First-principles data

Crystal; Symmetry; System; Functional; Remark; Result
orthorhombic CaPtGa; Pnma; uniaxial strain ε = -2% along [100]; r²SCAN; -; calculated E_g 0.00 eV
ScAlIn2N4; P2/m; +2% biaxial strain in the (001) plane, other dimensions held; PBE; doubtful; average ε_∞ 9.480
tetragonal Sr2HfRuO6; I4/m; -; LAK; -; "density of states N(E) averaged over approximately E_F ± 0.2 eV 0.295 states/eV per atom; degree of spin polarisation around E_F -100 %; highest spin moment of any atom 1.433 Bohr magnetons"
rhombohedral ordered Mg0.75Hg0.25Se0.25Te0.75; R3m; -; PET-OMat-S (machine-learned potential); -; bulk modulus 36 GPa